First-principles data

Mo2Nb2C3 (space group C2/m) by r²SCAN -> formation energy per atom -0.39 eV per atom
ZnCd7Cu16Si8Te8S24 (space group Cm), spin-paired calculation by r2SCANh -> formation energy per atom -0.55 eV per atom
Zr7LaRbO16 (space group R3) by r²SCAN -> formation energy per atom -3.63 eV per atom
Cu5Ni11Ba4Cs4SiAs15 (space group P1) by r²SCAN -> formation energy per atom -0.52 eV per atom
TiO2-OI (space group Pbca) by r²SCAN -> formation energy per atom -3.27 eV per atom [experiment: formation enthalpy -941.8 kJ/mol (brookite, 298 K)]
AuInO2 (space group C2/m) by r²SCAN -> formation energy per atom -1.16 eV per atom
V4AlMg4LiO10 (space group C2/m) by r2SCAN+U -> formation energy per atom -2.66 eV per atom
Zn3Re4Si5O6N10 (space group Cm), no spin by r²SCAN -> formation energy per atom -1.15 eV per atom
Ti3K4S14 (space group C2/c) by r2SCAN+rVV10 -> formation energy per atom -1.08 eV per atom
Mg24Sr5Ge18 (space group Cmmm) by LDA -> formation energy per atom -0.38 eV per atom
Na2HgGeO4 (space group C2/c) by r²SCAN -> formation energy per atom -1.47 eV per atom
IrSr2O5 (space group R3) by r²SCAN -> formation energy per atom -2.04 eV per atom
K7AsS2 (space group P6_3/mmc) by HSE06+D3 -> formation energy per atom -0.91 eV per atom
CsSbF6 (space group R-3) by r²SCAN -> formation energy per atom -2.80 eV per atom
Li3I2Br (space group Cmc2_1) by r2SCAN+rVV10 -> formation energy per atom -1.48 eV per atom
CoNi3O6 (space group Pc) by r²SCAN -> formation energy per atom -1.14 eV per atom